Computed values

formula; case; method; remark; oxygen K-edge XAS onset (0.25 Mb cross-section threshold) [eV]; centroid energy of the O K-edge absorption spectrum between 528 and 548 eV [eV]; O K-edge XANES peak energy (peak 1 of 3) [eV]; energy position of oxygen K-edge XANES peak 2 of 3 [eV]; energy position of peak 3 of 3 in the O K-edge absorption spectrum [eV]
non-crystalline InGaZnO4 formed by cooling at 3 kelvin per picosecond; "O atom (neighbours Ga at 1.94 Å (which has 5 O), Zn at 2.01 Å (4 O), In at 2.06 Å (4 O); 2.79 Å from the defect) at an O vacancy (charge 0; the missing O was bonded to 1 Ga and 2 Zn; nearest metals Ga at 1.4 Å, Zn at 1.8 Å, Zn at 1.9 Å, Ga at 2.9 Å and Ga at 3.0 Å), 1 eV smearing, energy calibration from the experimental ZnO peak position"; LAK with a full core hole on r2SCAN geometries; "such values missed their lab check; a learned potential made the glass"; 531.16; 538.63; 534.4; 539.1; 547.3